Simulation summary

* ordered Ge0.8Si0.2 (001) [C2/m], H-passivated thin film, t = 8.5 Å: DFT (PBEsol) film thickness t between the outermost non-hydrogen atom centers 7.128 Å, d_min (non-H atoms only) 2.360 Å
* ordered Si0.5Ge0.5 (100) [Iba2], H-passivated thin film, t = 10.2 Å: DFT (PBEsol) film thickness t between the outermost non-hydrogen atom centers 7.956 Å, d_min (non-H atoms only) 2.367 Å
* diamond cubic Si (001) [Fd-3m], H-passivated thin film, t = 16.3 Å: DFT (PBEsol) film thickness t between the outermost non-hydrogen atom centers 14.87 Å, d_min (non-H atoms only) 2.338 Å
* SnGe [F-43m], (110) surface, 4.3 Å film, hydrogen-capped: DFT (PBEsol) film thickness t between the outermost non-hydrogen atom centers 2.108 Å, d_min (non-H atoms only) 2.607 Å
* 4H-Ge (0001) [P63/mmc], H-passivated thin film, t = 19.7 Å: DFT (PBEsol) film thickness t between the outermost non-hydrogen atom centers 17.15 Å, d_min (non-H atoms only) 2.447 Å
* ordered Sn0.25Si0.25Ge0.5 (11-20) [P3m1], H-passivated thin film, t = 4.2 Å: DFT (PBE) film thickness t between the outermost non-hydrogen atom centers 2.211 Å, d_min (non-H atoms only) 2.408 Å
* ordered Ge0.25Si0.75 (11-20) [P3m1], H-passivated thin film, t = 5.8 Å: DFT (PBEsol) film thickness t between the outermost non-hydrogen atom centers 3.880 Å, d_min (non-H atoms only) 2.344 Å
* ordered Sn0.25Ge0.75 (11-20) [P3m1], H-passivated thin film, t = 4.2 Å: DFT (PBEsol) film thickness t between the outermost non-hydrogen atom centers 2.145 Å, d_min (non-H atoms only) 2.425 Å
* Ge3 Si2 Sn1 (11-20) [P3m1], H-passivated thin film, t = 6.1 Å: DFT (PBEsol) film thickness t between the outermost non-hydrogen atom centers 4.245 Å, d_min (non-H atoms only) 2.393 Å
* zinc-blende Si0.5Sn0.5 (110), H-passivated thin film, t = 10.7 Å: DFT (PBE) film thickness t between the outermost non-hydrogen atom centers 8.513 Å, d_min (non-H atoms only) 2.603 Å
* Ge1 Si5 (11-20) [P3m1], H-passivated thin film, t = 3.9 Å: DFT (PBE) film thickness t between the outermost non-hydrogen atom centers 1.952 Å, d_min (non-H atoms only) 2.350 Å
* 2H-SiC (10-10) [P63mc], H-passivated thin film, t = 5.3 Å: DFT (PBEsol) film thickness t between the outermost non-hydrogen atom centers 3.505 Å, d_min (non-H atoms only) 1.873 Å
* SnSi5 (tin silicide) [P3m1], (11-20) slab, H-passivated thin film, t = 5.9 Å: DFT (PBEsol) film thickness t between the outermost non-hydrogen atom centers 4.266 Å, d_min (non-H atoms only) 2.342 Å
* ordered Si0.25Ge0.75 (010) [Imm2], H-passivated thin film, t = 6.5 Å: DFT (PBEsol) film thickness t between the outermost non-hydrogen atom centers 3.992 Å, d_min (non-H atoms only) 2.387 Å
* SnSi2 [P3m1], (11-20) surface, 6.2 Å film, hydrogen-capped: DFT (PBEsol) film thickness t between the outermost non-hydrogen atom centers 4.272 Å, d_min (non-H atoms only) 2.343 Å
* Si2GeSn [P3m1], (11-20) surface, 4.1 Å film, hydrogen-capped: DFT (r2SCAN) film thickness t between the outermost non-hydrogen atom centers 2.098 Å, d_min (non-H atoms only) 2.350 Å
* hexagonal diamond (C), (10-11) slab, H-passivated thin film, t = 8.7 Å: DFT (PBE) film thickness t between the outermost non-hydrogen atom centers 8.622 Å, d_min (non-H atoms only) 1.528 Å
* Ge1 Si3 Sn2 (010) [Imm2], H-passivated thin film, t = 8.3 Å: DFT (PBEsol) film thickness t between the outermost non-hydrogen atom centers 6.276 Å, d_min (non-H atoms only) 2.384 Å
* Sn (110) [Ia-3], H-passivated thin film, t = 5.6 Å: DFT (PBEsol) film thickness t between the outermost non-hydrogen atom centers 5.446 Å, d_min (non-H atoms only) 2.779 Å
* SnSi3 [Cmcm], (001) surface, 6.0 Å film, hydrogen-capped: DFT (r2SCAN) film thickness t between the outermost non-hydrogen atom centers 4.089 Å, d_min (non-H atoms only) 2.342 Å